Simulation summary

With RPBE//r2SCAN+rVV10, we obtain for the reaction Hf(MeCp)2Me2 → Hf(MeCp)2Me* + Me* (Hf(MeCp)2Me2 = dimethylbis(methylcyclopentadienyl)hafnium) on bare (110) face of molybdenum (1.12 nm² supercell) (remark: not checked against measurements) a reaction energy before product desorption, relative to the separated reactants of 0.47 eV.
Calculations on the reaction Ru(dmbd)(CO)3 → Ru(dmbd)(CO)2* + CO (Ru(dmbd)(CO)3 = tricarbonyl(2,3-dimethylbutadiene)ruthenium) on hydroxylated rutile SnO₂(110) (4.7 terminal and 4.7 bridging OH per nm²) (1.29 nm² supercell) with optB88-vdW//r2SCAN+rVV10 (remark: not checked against measurements; sensitive to the slab's thickness) yield a reaction energy before product desorption, relative to the separated reactants of 0.48 eV, an overall reaction energy, separated reactants to separated products of 0.61 eV and a ΔE_des (gaseous product) of 0.13 eV.
Calculations on the reaction [C6H6N]* + Cu(hfac)2 → hfac* + [C6H6N]Cu(hfac) (Cu(hfac)2 = bis(hexafluoroacetylacetonato)copper) at a full inhibitor layer of aniline (bound by aniline → C6H6N* + ½ H2; 5.4 per nm²), less one molecule per cell, on bare Cu(111) (1.48 nm² cell) with r2SCAN+rVV10 (remark: not checked against measurements; a product has no bond to the surface, and might desorb; a surface atom is drawn up, over an unknown barrier) yield an overall reaction energy, separated reactants to separated products of 2.75 eV.
Calculations on the reaction Hf(NMe2)4 → HfC8H24N4(H)* (in which the surface's O-H bond parts, with what it took from the surface in brackets; Hf(NMe2)4 = tetrakis(dimethylamido)hafnium) at a full inhibitor layer of 1,2-ethanedithiol (bound by ethanedithiol + OH* → C2H5S2* + H2O; 3.3 per nm²) on amorphous HfO2 with 6.7 OH per nm² (1.19 nm² cell) with r2SCAN+rVV10 (remark: not checked against measurements; one patch of a glass that a learned potential made; other bonds change too) yield a reaction energy before product desorption, relative to the separated reactants of -1.34 eV.
Calculations on the reaction Ru(EtCp)2 → C14H17Ru* + H* (by C-H scission; Ru(EtCp)2 = bis(ethylcyclopentadienyl)ruthenium) at a full inhibitor layer of benzoic acid (bound by PhCOOH → C7H5O2* + ½ H2; 1.9 per nm²), less one molecule per cell, on bare (0001) face of ruthenium (1.57 nm² supercell) with rev-vdW-DF2//r2SCAN+rVV10 (remark: not checked against measurements; no path to this product was searched; the inhibitors move aside, over an unknown barrier) yield a reaction energy before product desorption, relative to the separated reactants of -3.02 eV.
Calculations on the reaction pyridine → C5H4N* + H* (by C-H scission, on the surface's metal atoms) on bare c-TaN(100) (distorted) (1.54 nm² supercell) with rev-vdW-DF2//r2SCAN+rVV10 (remark: not checked against measurements; a structure isn't fully relaxed; its electronic state is in doubt; the ideal slab's distortion is peculiar to this cell) yield an annealed-surface reaction energy, separated reactants to adsorbed products of -2.33 eV.
With HSE06-D3(BJ)//r2SCAN+rVV10, we obtain for the reaction Ru(tmm)(CO)3 → Ru(tmm)(CO)2* + CO (Ru(tmm)(CO)3 = tricarbonyl(trimethylenemethane)ruthenium) at a full inhibitor layer of pinacolborane (bound by HBpin + H* → BC6H12O2* + H2; 1.7 per nm²) on a-Si₃N₄ slab terminated by NH₂ (4.3 nm⁻²) and NH (4.3 nm⁻²) (1.16 nm² supercell) (remark: not checked against measurements; a spectator ligand has slipped on or left its metal; its edge-sharing tetrahedra may be unusually reactive; one patch of a glass that a learned potential made; the slab has a lower form) a reaction energy before product desorption, relative to the separated reactants of 1.53 eV and an overall reaction energy, separated reactants to separated products of 1.77 eV.
With ωB97M-V//r2SCAN+rVV10, we obtain for the reaction O-[C3H9Si]* + GaMe3 → O-GaMe2* + [C3H9Si]Me (GaMe3 = trimethylgallium) at a full inhibitor layer of (dimethylamino)trimethylsilane (bound by SiMe3(NMe2) + H* → SiC3H9* + C2H7N; 2.8 per nm²), less one molecule per cell, on a-SiO₂ with a surface OH coverage of 4.1 per nm² (1.45 nm² supercell) (remark: not checked against measurements; includes a rearrangement of the surface; one patch of a glass that a learned potential made; the slab has a lower form) a reaction energy before product desorption, relative to the separated reactants of -0.23 eV and an overall reaction energy, separated reactants to separated products of 0.02 eV.
With optB88-vdW//r2SCAN+rVV10, we obtain for the reaction Hf(NMe2)4 → Hf(NMe2)3* + NMe2* (Hf(NMe2)4 = tetrakis(dimethylamido)hafnium) at a full inhibitor layer of aniline (bound by aniline → C6H6N* + ½ H2; 3.5 per nm²), less one molecule per cell, on W(110) with a (2×1) overlayer of 0.5 ML O in threefold hollow sites (1.70 nm² supercell) (remark: not checked against measurements) a reaction energy before product desorption, relative to the separated reactants of -0.47 eV.
Calculations on the reaction MoCl5 → MoCl4* + Cl* at a full inhibitor layer of acetylacetone (enol) (bound by Hacac + OH* → C5H7O2* + H2O; 2.5 per nm²), less one molecule per cell, on disordered RuO₂ on Ru(0001) with an OH density of 3.8 nm⁻² (ruthenium native-oxide model) (1.57 nm² supercell) with optB88-vdW//r2SCAN+rVV10 (remark: not checked against measurements; a structure isn't fully relaxed; its electronic state is in doubt; one patch of a glass that a learned potential made) yield a reaction energy before product desorption, relative to the separated reactants of -2.51 eV.
Calculations on the reaction O-H* + Ru(PhEt)(Et-chd) → O-Ru(Et-chd)(PhEt·H)* (Ru(PhEt)(Et-chd) = (1-ethyl-1,4-cyclohexadiene)(ethylbenzene)ruthenium) on a-MoO₃ surface (4.1 OH nm⁻²) representing the native oxide of molybdenum (1.46 nm² supercell) with optB88-vdW//r2SCAN+rVV10 (remark: not checked against measurements; one patch of a glass that a learned potential made) yield a reaction energy before product desorption, relative to the separated reactants of -1.45 eV.
With RPBE//r2SCAN+rVV10, we obtain for the reaction Ru(tmm)(CO)3 → C7H5O3Ru* + H* (by C-H scission; Ru(tmm)(CO)3 = tricarbonyl(trimethylenemethane)ruthenium) on Co(0001) with 1 ML of H in fcc hollow sites (0.84 nm² supercell) (remark: not checked against measurements) a reaction energy before product desorption, relative to the separated reactants of 3.00 eV.
Calculations on the reaction O-[C3H9Si]* + MoO2Cl2 → O-MoOCl2(O[C3H9Si])* at a full inhibitor layer of (dimethylamino)trimethylsilane (bound by SiMe3(NMe2) + H* → SiC3H9* + C2H7N; 3.3 per nm²) on Si-OH/Ge-H-terminated Si₀.₅Ge₀.₅(100), every dimer having OH on its Si and H on its Ge, on alternate sides of the row (1.22 nm² supercell) with optB88-vdW//r2SCAN+rVV10 (remark: not checked against measurements; one random arrangement of the alloy) yield a reaction energy before product desorption, relative to the separated reactants of 0.69 eV.
With r2SCAN+rVV10, we obtain for the reaction PC4H10O3* → C4H8 + PH2O3* at a full inhibitor layer of butylphosphonic acid (bound by BuPO3H2 → PC4H10O3* + ½ H2; 5.6 per nm²) on TiN(100) (clean surface) (1.78 nm² supercell) (remark: this method missed its lab check on layers' densities and losses; other bonds change too; the products may lie far above their lowest places) a reaction energy to the adsorbed products of 1.49 eV.
Calculations on the reaction MoO2Cl2 → MoO2Cl* + Cl* at a full inhibitor layer of aniline (bound by aniline → C6H6N* + H*; 3.6 per nm²) on adsorbate-free (111) surface of CoSi₂ whose outermost trilayer is Si-Co-Si (1.10 nm² supercell) with r2SCAN+rVV10 (remark: not checked against measurements; the inhibitors move aside, over an unknown barrier) yield a reaction energy before product desorption, relative to the separated reactants of -2.16 eV.
Calculations on the reaction N-H* + Hf(MeCp)2Me(OMe) → N-Hf(MeCp)2(OMe)* + CH4 (Hf(MeCp)2Me(OMe) = methoxo(methyl)bis(methylcyclopentadienyl)hafnium) on silicon (100)-(2×1) surface in which every dimer carries one NH₂ group and one hydrogen atom (NH₂ always on the same side of the row) (1.18 nm² supercell) with optB88-vdW//r2SCAN+rVV10 (remark: not checked against measurements) yield a reaction energy before product desorption, relative to the separated reactants of -1.86 eV, an overall reaction energy, separated reactants to separated products of -1.72 eV and a ΔE_des (gaseous product) of 0.15 eV.
With optB88-vdW//r2SCAN+rVV10, we obtain for the reaction Ru(dmbd)(CO)3 → Ru(dmbd)(CO)2* + CO* (Ru(dmbd)(CO)3 = tricarbonyl(2,3-dimethylbutadiene)ruthenium) on NiAl(110) (clean surface) (0.92 nm² supercell) (remark: not checked against measurements) an annealed-surface reaction energy, separated reactants to adsorbed products of -1.97 eV.
With r2SCAN+rVV10, we obtain for the reaction RuCp2 → Ru(C5H5)* + C5H5* (RuCp2 = bis(cyclopentadienyl)ruthenium) on pristine amorphous Al₂O₃ (1.11 nm² supercell) (remark: not checked against measurements; one patch of a glass that a learned potential made) a reaction energy before product desorption, relative to the separated reactants of 0.31 eV.
Calculations on the reaction C4H9S* → C4H8 + SH* at a full inhibitor layer of butanethiol (bound by BuSH + OH* → C4H9S* + H2O; 5.7 per nm²) on OH-covered wurtzite CoO(0001) (5.7 bridging OH/nm²) as a model for the native oxide on Co (1.40 nm² supercell) with rev-vdW-DF2//r2SCAN+rVV10 (remark: r2SCAN+rVV10 missed its lab check on layers' densities and losses; a structure isn't fully relaxed; this method nearly closes the oxide's gap) yield a reaction energy to the adsorbed products of 0.97 eV, an energy change of reaction, with the gaseous product released from the surface of 1.14 eV and a ΔE_des (gaseous product) of 0.17 eV.
With optB88-vdW//r2SCAN+rVV10, we obtain for the reaction Ru(C5H5)* + H2 → RuH* + CpH on amorphous TiO2 with 4.1 OH per nm², carrying the product of O-H* + RuCp2 → O-Ru(C5H5)* + CpH (1.46 nm² cell) (remark: not checked against measurements; a structure isn't fully relaxed; one patch of a glass that a learned potential made; the reference surface relaxed to a lower form) an overall reaction energy, separated reactants to separated products of 2.97 eV.
Calculations on the reaction HfCp(NMe2)3 → Hf(C5H5)(NMe2)2* + NMe2* (with further changes of bonds; HfCp(NMe2)3 = (cyclopentadienyl)tris(dimethylamido)hafnium) on a-InGaZnO₄ with a surface OH coverage of 6.9 per nm² (1.16 nm² supercell) with r2SCAN+rVV10 (remark: not checked against measurements; one patch of a glass that a learned potential made; other bonds change too; the slab has a lower form) yield a reaction energy before product desorption, relative to the separated reactants of -1.42 eV.